Relaxed structures from a DFT study of these cases:
- MoCl5 adsorbed on a full inhibitor layer of butylsilane (bound by SiH3(nBu) → SiC4H11* + ½ H2; 5.6 per nm²) on bare TiN(100)
- the reaction MoCl5 → MoCl4* + Cl* at a full inhibitor layer of butylsilane (bound by SiH3(nBu) → SiC4H11* + ½ H2; 5.6 per nm²) on bare TiN(100)
- the reaction [C4H10Si]H* + MoCl5 → [C4H10Si]MoCl4* + HCl at a full inhibitor layer of butylsilane (bound by SiH3(nBu) → SiC4H11* + ½ H2; 5.6 per nm²) on bare TiN(100)
- MoCl5 adsorbed on a full inhibitor layer of butylsilane (bound by SiH3(nBu) → SiC4H11* + ½ H2; 5.6 per nm²), less one molecule per cell, on bare TiN(100)
- the reaction [C4H10Si]H* + MoCl5 → [C4H10Si]MoCl4* + HCl at a full inhibitor layer of butylsilane (bound by SiH3(nBu) → SiC4H11* + ½ H2; 5.6 per nm²), less one molecule per cell, on bare TiN(100)

They can include metastable forms and reference structures, such as a clean host or a free molecule. Learned potentials proposed many of the starting structures, and made any amorphous part.

A slab (C36Cl5H99MoN80Si9Ti80), relaxed in r2SCAN+rVV10 with the first 80 atoms held:
310
Lattice="13.3585 0 0 0 13.3585 0 0 0 30" pbc="T T F"
N 0 0 6
N 6.679 0 6
Ti 4.676 0.668 6
Ti 11.355 0.668 6
N 2.672 1.336 6
N 9.351 1.336 6
Ti 0.668 2.004 6
Ti 7.347 2.004 6
N 5.343 2.672 6
N 12.023 2.672 6
Ti 3.34 3.34 6
Ti 10.019 3.34 6
N 1.336 4.008 6
N 8.015 4.008 6
Ti 6.011 4.676 6
Ti 12.691 4.676 6
N 4.008 5.343 6
N 10.687 5.343 6
Ti 2.004 6.011 6
Ti 8.683 6.011 6
N 0 6.679 6
N 6.679 6.679 6
Ti 4.676 7.347 6
Ti 11.355 7.347 6
N 2.672 8.015 6
N 9.351 8.015 6
Ti 0.668 8.683 6
Ti 7.347 8.683 6
N 5.343 9.351 6
N 12.023 9.351 6
Ti 3.34 10.019 6
Ti 10.019 10.019 6
N 1.336 10.687 6
N 8.015 10.687 6
Ti 6.011 11.355 6
Ti 12.691 11.355 6
N 4.008 12.023 6
N 10.687 12.023 6
Ti 2.004 12.691 6
Ti 8.683 12.691 6
Ti 0 0 8.112
Ti 6.679 0 8.112
N 4.676 0.668 8.112
N 11.355 0.668 8.112
Ti 2.672 1.336 8.112
Ti 9.351 1.336 8.112
N 0.668 2.004 8.112
N 7.347 2.004 8.112
Ti 5.343 2.672 8.112
Ti 12.023 2.672 8.112
N 3.34 3.34 8.112
N 10.019 3.34 8.112
Ti 1.336 4.008 8.112
Ti 8.015 4.008 8.112
N 6.011 4.676 8.112
N 12.691 4.676 8.112
Ti 4.008 5.343 8.112
Ti 10.687 5.343 8.112
N 2.004 6.011 8.112
N 8.683 6.011 8.112
Ti 0 6.679 8.112
Ti 6.679 6.679 8.112
N 4.676 7.347 8.112
N 11.355 7.347 8.112
Ti 2.672 8.015 8.112
Ti 9.351 8.015 8.112
N 0.668 8.683 8.112
N 7.347 8.683 8.112
Ti 5.343 9.351 8.112
Ti 12.023 9.351 8.112
N 3.34 10.019 8.112
N 10.019 10.019 8.112
Ti 1.336 10.687 8.112
Ti 8.015 10.687 8.112
N 6.011 11.355 8.112
N 12.691 11.355 8.112
Ti 4.008 12.023 8.112
Ti 10.687 12.023 8.112
N 2.004 12.691 8.112
N 8.683 12.691 8.112
N 6.682 0.002 10.237
N 13.356 0.004 10.246
Ti 4.693 0.691 10.217
Ti 11.356 0.674 10.243
N 2.673 1.341 10.23
Ti 0.652 1.995 10.23
Ti 7.352 2.002 10.239
N 12.021 2.676 10.244
Ti 10.027 3.34 10.237
Ti 3.364 3.36 10.231
N 1.335 4.011 10.234
N 8.015 4.012 10.25
Ti 5.999 4.672 10.242
Ti 12.671 4.69 10.233
N 0 6.682 10.249
Ti 4.674 7.343 10.169
Ti 11.329 7.333 10.221
N 9.348 8.022 10.243
Ti 0.676 8.686 10.225
Ti 7.343 8.689 10.24
N 12.015 9.358 10.232
Ti 3.337 10.002 10.203
Ti 9.993 10.036 10.228
N 1.327 10.69 10.214
N 8.017 10.69 10.243
Ti 6.04 11.343 10.232
Ti 12.683 11.386 10.221
N 4.009 12.027 10.236
N 10.682 12.032 10.232
Ti 1.98 12.69 10.215
Ti 8.681 12.702 10.236
N 9.354 1.334 10.254
N 5.353 2.67 10.255
N 10.681 5.34 10.26
N 4.016 5.357 10.278
Ti 2.03 6.016 10.305
Ti 8.692 6.018 10.259
N 6.674 6.684 10.267
N 2.679 8.004 10.277
N 5.34 9.344 10.261
Ti 2.679 1.345 12.239
Ti 1.298 3.954 12.243
Ti 12.024 9.366 12.229
Ti 3.994 12.027 12.213
N 4.652 0.645 12.304
N 11.391 0.679 12.322
N 7.382 2.006 12.331
Ti 12.007 2.678 12.315
N 3.335 3.32 12.329
N 10.002 3.323 12.335
Ti 8.022 4.011 12.282
N 6.03 4.661 12.331
N 12.704 4.686 12.31
Ti 6.744 6.671 12.308
Ti 13.309 6.703 12.286
N 11.342 7.359 12.35
Ti 9.364 8.043 12.309
N 0.639 8.708 12.345
N 7.34 8.683 12.312
Ti 5.365 9.446 12.321
N 3.297 10.031 12.262
N 10.044 10.041 12.301
Ti 1.316 10.718 12.274
N 12.659 11.352 12.3
Ti 10.679 12.042 12.302
N 2.043 12.7 12.301
N 8.662 12.676 12.312
Ti 6.661 13.346 12.315
Ti 9.351 1.334 12.396
N 0.666 1.992 12.362
Ti 5.383 2.626 12.393
Ti 3.997 5.245 12.421
Ti 10.684 5.329 12.413
N 2.009 6.016 12.377
N 8.689 6.024 12.379
Ti 2.556 8.083 12.353
Ti 8.03 10.694 12.386
N 6.007 11.37 12.359
Ti 0.023 13.349 12.388
N 4.794 7.431 12.923
H 1.13 10.757 14.212
H 10.535 12.193 14.241
H 6.511 0.139 14.287
H 11.846 2.868 14.327
H 9.285 8.363 14.321
H 2.677 1.534 14.427
H 8.067 4.274 14.379
H 6.855 6.39 14.411
Mo 2.205 6.348 14.548
H 11.907 9.467 14.493
Si 4.26 7.641 14.608
H 2.427 8.073 14.647
Si 9.805 0.141 14.736
Si 0.554 12.128 14.733
Si 5.8 1.439 14.799
Cl 1.124 3.94 14.795
Cl 4.116 4.863 14.809
Si 8.391 9.59 14.761
Cl 4.668 9.861 14.776
Si 11.033 4.079 14.918
Cl 13.144 6.889 14.883
H 9.833 3.266 15.319
Si 7.457 5.317 15.263
H 7.271 8.752 15.273
H 8.637 12.779 15.335
H 4.64 0.696 15.42
H 12.74 11.499 15.42
Si 1.859 2.083 15.54
H 0.57 1.39 15.678
Si 12.094 8.566 15.664
H 11.809 1.094 15.884
H 7.783 2.429 15.939
H 2.681 12.96 15.875
H 6.39 4.628 15.994
H 9.383 6.664 16.019
H 10.868 7.839 15.995
C 1.865 12.268 16.138
C 10.98 0.453 16.205
H 6.164 7.607 16.169
H 10.083 10.786 16.205
H 2.366 11.291 16.161
C 6.956 1.793 16.28
C 5.098 7.425 16.299
C 9.245 10.101 16.393
H 11.43 12.837 16.438
H 12.916 4.77 16.467
C 8.654 6.009 16.502
H 7.42 0.839 16.553
C 12.01 4.181 16.597
H 4.958 6.392 16.615
H 3.608 3.107 16.822
H 12.349 3.15 16.775
H 9.206 5.127 16.839
H 0.638 9.528 16.848
H 9.648 9.206 16.882
H 7.827 11.654 16.928
Cl 2.074 6.3 17
C 2.813 2.402 17.081
C 12.954 9.315 17.11
H 3.498 8.598 17.214
H 12.468 10.292 17.234
H 3.314 1.465 17.347
H 10.013 2.038 17.316
H 5.669 3.253 17.261
H 7.634 7.677 17.43
C 4.554 8.364 17.393
H 5.091 9.317 17.365
C 8.264 10.752 17.372
C 10.347 1.008 17.476
C 6.308 2.403 17.526
C 1.341 12.574 17.542
H 0.951 0.238 17.603
H 7.423 10.069 17.554
H 9.442 0.437 17.722
H 11.063 5.744 17.738
C 7.996 6.686 17.715
H 0.481 11.933 17.764
C 11.362 4.702 17.877
H 5.642 1.665 17.991
H 1.494 3.866 17.954
H 7.111 6.116 18.021
H 8.02 3.578 18.061
H 10.448 4.145 18.119
C 2.001 2.947 18.256
H 0.081 7.592 18.318
H 12.196 1.542 18.43
C 12.863 8.517 18.413
H 3.288 12.956 18.394
H 1.221 2.233 18.547
H 9.771 11.764 18.52
C 7.333 2.877 18.552
H 9.802 7.41 18.627
H 11.823 8.23 18.61
H 2.718 11.319 18.606
C 2.393 12.366 18.629
C 11.3 0.956 18.667
C 8.914 11.107 18.705
H 13.224 5.194 18.81
H 4.195 6.777 18.792
C 4.677 7.76 18.788
H 11.649 13.283 18.801
H 7.949 2.028 18.864
C 8.915 6.836 18.92
H 5.731 7.599 19.022
H 3.69 3.928 19.125
C 12.318 4.635 19.067
H 12.634 3.598 19.216
H 9.277 5.852 19.225
H 9.324 10.195 19.157
H 7.561 12.71 19.25
H 1.033 9.702 19.335
C 2.898 3.246 19.451
H 6.116 4.415 19.482
C 0.03 9.338 19.586
H 2.973 8.752 19.672
H 12.763 10.232 19.703
C 7.943 11.774 19.668
H 3.398 2.322 19.768
H 10.308 2.483 19.843
C 6.71 3.543 19.77
H 7.832 8.488 19.829
C 4.045 8.644 19.853
H 4.485 9.646 19.85
H 7.082 11.128 19.863
C 10.673 1.46 19.959
C 1.882 12.725 20.018
H 1.593 0.42 20.071
C 8.236 7.51 20.104
H 9.821 0.838 20.246
H 6.046 2.855 20.299
H 1.707 4.823 20.33
H 11.453 6.23 20.258
H 1.002 12.131 20.275
C 11.732 5.179 20.362
H 7.474 3.879 20.476
H 7.407 6.904 20.477
C 2.141 3.863 20.619
H 8.412 12.001 20.627
H 10.836 4.628 20.659
H 11.387 1.453 20.786
H 0.69 7.66 20.785
H 2.639 12.548 20.784
H 1.324 3.215 20.948
H 8.936 7.658 20.929
H 4.172 8.226 20.854
C 0.074 8.557 20.889
H 12.452 5.107 21.181
H 12.433 8.238 21.192
H 2.798 4.034 21.473
H 0.493 9.158 21.699

A slab (C36H99N80Si9Ti80), relaxed in r2SCAN+rVV10 with the first 80 atoms held:
304
Lattice="13.3585 0 0 0 13.3585 0 0 0 27.5" pbc="T T F"
N 0 0 6
N 6.679 0 6
Ti 4.676 0.668 6
Ti 11.355 0.668 6
N 2.672 1.336 6
N 9.351 1.336 6
Ti 0.668 2.004 6
Ti 7.347 2.004 6
N 5.343 2.672 6
N 12.023 2.672 6
Ti 3.34 3.34 6
Ti 10.019 3.34 6
N 1.336 4.008 6
N 8.015 4.008 6
Ti 6.011 4.676 6
Ti 12.691 4.676 6
N 4.008 5.343 6
N 10.687 5.343 6
Ti 2.004 6.011 6
Ti 8.683 6.011 6
N 0 6.679 6
N 6.679 6.679 6
Ti 4.676 7.347 6
Ti 11.355 7.347 6
N 2.672 8.015 6
N 9.351 8.015 6
Ti 0.668 8.683 6
Ti 7.347 8.683 6
N 5.343 9.351 6
N 12.023 9.351 6
Ti 3.34 10.019 6
Ti 10.019 10.019 6
N 1.336 10.687 6
N 8.015 10.687 6
Ti 6.011 11.355 6
Ti 12.691 11.355 6
N 4.008 12.023 6
N 10.687 12.023 6
Ti 2.004 12.691 6
Ti 8.683 12.691 6
Ti 0 0 8.112
Ti 6.679 0 8.112
N 4.676 0.668 8.112
N 11.355 0.668 8.112
Ti 2.672 1.336 8.112
Ti 9.351 1.336 8.112
N 0.668 2.004 8.112
N 7.347 2.004 8.112
Ti 5.343 2.672 8.112
Ti 12.023 2.672 8.112
N 3.34 3.34 8.112
N 10.019 3.34 8.112
Ti 1.336 4.008 8.112
Ti 8.015 4.008 8.112
N 6.011 4.676 8.112
N 12.691 4.676 8.112
Ti 4.008 5.343 8.112
Ti 10.687 5.343 8.112
N 2.004 6.011 8.112
N 8.683 6.011 8.112
Ti 0 6.679 8.112
Ti 6.679 6.679 8.112
N 4.676 7.347 8.112
N 11.355 7.347 8.112
Ti 2.672 8.015 8.112
Ti 9.351 8.015 8.112
N 0.668 8.683 8.112
N 7.347 8.683 8.112
Ti 5.343 9.351 8.112
Ti 12.023 9.351 8.112
N 3.34 10.019 8.112
N 10.019 10.019 8.112
Ti 1.336 10.687 8.112
Ti 8.015 10.687 8.112
N 6.011 11.355 8.112
N 12.691 11.355 8.112
Ti 4.008 12.023 8.112
Ti 10.687 12.023 8.112
N 2.004 12.691 8.112
N 8.683 12.691 8.112
N 6.678 0.001 10.242
N 13.353 0.007 10.247
Ti 4.682 0.698 10.228
Ti 11.357 0.676 10.243
N 2.669 1.346 10.234
Ti 0.659 2.017 10.24
Ti 7.352 1.993 10.24
N 12.021 2.682 10.246
Ti 3.341 3.346 10.242
Ti 10.021 3.34 10.239
N 8.019 4.005 10.24
Ti 6.01 4.655 10.243
Ti 12.692 4.689 10.241
Ti 1.985 6.022 10.245
Ti 8.691 6.019 10.244
N 6.676 6.677 10.24
Ti 11.358 7.331 10.236
N 2.672 8.014 10.234
N 9.358 8.017 10.238
Ti 0.65 8.683 10.217
Ti 7.353 8.687 10.236
N 5.337 9.357 10.247
N 12.011 9.357 10.237
Ti 3.314 10.017 10.228
Ti 10.006 10.025 10.244
N 1.327 10.699 10.231
Ti 6.044 11.355 10.234
Ti 12.691 11.368 10.237
N 4.007 12.032 10.246
N 10.686 12.028 10.241
Ti 1.981 12.718 10.22
Ti 8.679 12.691 10.243
N 9.354 1.33 10.254
N 5.349 2.668 10.254
N 1.337 4.008 10.253
N 4.002 5.344 10.253
N 10.689 5.336 10.256
N 13.35 6.687 10.252
Ti 4.67 7.342 10.274
N 8.021 10.684 10.257
Ti 5.362 9.426 12.239
Ti 3.992 12.034 12.227
N 4.65 0.65 12.305
N 11.384 0.684 12.323
Ti 2.666 1.372 12.306
N 0.638 1.994 12.314
N 7.379 2.005 12.33
Ti 12.012 2.688 12.323
N 3.375 3.348 12.333
N 9.994 3.317 12.318
Ti 8.008 4.006 12.278
N 12.722 4.695 12.343
Ti 4.012 5.273 12.284
N 1.983 6.008 12.348
Ti 6.755 6.65 12.268
N 11.327 7.338 12.315
Ti 9.361 8.03 12.317
Ti 2.553 8.088 12.287
N 0.667 8.729 12.317
N 7.323 8.666 12.321
Ti 12.031 9.344 12.305
N 10.047 10.034 12.314
Ti 1.321 10.737 12.306
N 12.664 11.353 12.308
Ti 10.682 12.039 12.315
N 2.033 12.714 12.303
N 8.659 12.665 12.316
Ti 6.665 13.342 12.323
Ti 0.006 0.012 12.394
Ti 9.348 1.338 12.397
Ti 5.365 2.64 12.402
Ti 1.325 4.032 12.396
N 6.009 4.669 12.373
Ti 10.676 5.345 12.4
N 8.698 6.011 12.366
Ti 13.34 6.681 12.416
N 3.338 10.048 12.367
Ti 8.039 10.664 12.43
N 6.003 11.351 12.395
N 4.683 7.355 12.477
H 2.505 1.565 14.248
Si 3.928 7.359 14.17
H 12.047 9.091 14.238
H 1.2 10.931 14.245
H 10.539 12.25 14.248
H 6.492 0.148 14.275
H 11.833 2.894 14.27
H 6.923 6.527 14.322
H 9.363 8.21 14.262
H 7.906 4.22 14.361
H 3.974 5.831 14.409
Si 9.781 0.173 14.747
Si 1.774 2.869 14.724
Si 0.469 12.235 14.746
Si 5.745 1.439 14.773
Si 11.088 4.177 14.782
Si 12.787 7.803 14.769
H 5.915 8.63 14.798
Si 8.697 9.536 14.796
Si 7.194 5.289 15.135
H 4.571 0.694 15.349
H 8.621 12.79 15.344
H 0.619 2.162 15.366
H 9.904 3.442 15.351
C 5.053 8.263 15.375
H 3.856 10.077 15.43
H 12.668 11.528 15.377
H 5.871 4.761 15.526
H 11.606 7.285 15.54
H 7.683 8.778 15.593
H 1.426 9.066 15.56
H 3.779 3.936 15.747
H 10.719 10.675 15.773
H 2.49 13.238 15.809
H 11.735 1.25 15.857
H 7.717 2.432 15.954
H 13.039 5.15 16.004
C 0.493 8.743 16.035
C 2.957 3.324 16.136
H 5.491 7.561 16.092
C 4.426 9.446 16.125
C 9.962 9.978 16.146
H 6.165 10.707 16.073
C 10.935 0.583 16.199
H 9.098 6.375 16.194
H 13.281 9.662 16.219
C 1.666 12.614 16.174
C 6.875 1.8 16.268
C 12.209 4.492 16.292
H 10.496 9.051 16.39
H 7.325 0.84 16.546
H 3.412 2.387 16.479
H 12.665 3.521 16.519
H 2.111 11.658 16.474
H 11.426 13.001 16.477
C 8.259 5.778 16.573
C 5.492 10.284 16.829
H 3.699 9.075 16.856
H 8.696 4.852 16.961
H 1.86 4.975 17.016
H 0.508 0.833 17.099
H 4.365 12.12 17.09
H 9.783 2.125 17.188
H 8.777 11.464 17.193
H 5.717 3.354 17.251
C 2.293 4.016 17.326
H 1.603 7.363 17.294
H 7.164 7.483 17.325
C 10.255 1.168 17.436
H 11.168 6.044 17.389
C 0.793 8.1 17.387
H 6.112 9.622 17.444
C 9.314 10.533 17.415
C 1.016 13.267 17.394
C 6.19 2.398 17.497
C 11.537 5.025 17.558
H 1.449 3.408 17.676
C 7.533 6.521 17.697
C 4.928 11.402 17.69
H 9.442 0.506 17.759
H 5.373 1.739 17.815
H 10.655 4.418 17.798
H 13.278 7.549 17.754
H 8.558 9.827 17.784
H 0.234 12.606 17.789
H 6.652 5.95 18.019
H 1.944 9.813 18.002
H 2.807 0.863 18.1
H 12.051 2.007 18.245
H 4.065 4.904 18.158
H 11.099 11.478 18.153
H 5.729 11.948 18.196
H 7.98 3.237 18.343
C 1.169 9.162 18.422
C 2.011 0.226 18.507
C 3.254 4.239 18.488
H 0.051 5.512 18.484
C 10.328 10.793 18.526
H 4.257 11.007 18.458
C 11.227 1.373 18.591
H 9.303 7.357 18.572
H 0.296 9.807 18.578
C 7.148 2.602 18.668
H 3.731 3.285 18.735
C 12.473 5.026 18.764
H 10.844 9.855 18.763
H 2.5 12.658 18.828
H 11.683 0.411 18.851
H 7.6 1.639 18.93
C 8.429 6.781 18.901
H 12.737 3.992 19.014
H 8.817 5.827 19.274
H 0.881 1.844 19.409
H 2.112 5.768 19.525
H 10.136 2.955 19.599
H 2.571 8.034 19.632
H 9.169 12.304 19.561
C 1.366 0.909 19.705
H 6.066 4.196 19.669
C 2.591 4.809 19.733
H 7.323 8.484 19.659
C 10.591 1.988 19.829
H 11.65 6.763 19.77
C 1.641 8.595 19.752
C 9.686 11.366 19.782
C 6.491 3.215 19.896
C 11.887 5.717 19.987
C 7.704 7.523 20.014
H 1.82 4.131 20.109
H 0.599 0.272 20.154
H 9.804 1.344 20.231
H 0.897 7.914 20.176
H 8.947 10.673 20.194
H 5.677 2.585 20.265
H 10.964 5.232 20.315
H 6.852 6.944 20.38
H 2.101 1.146 20.477
H 3.318 4.966 20.534
H 1.823 9.386 20.483
H 11.328 2.147 20.619
H 10.424 11.569 20.56
H 7.209 3.341 20.709
H 12.587 5.7 20.825
H 8.364 7.719 20.861
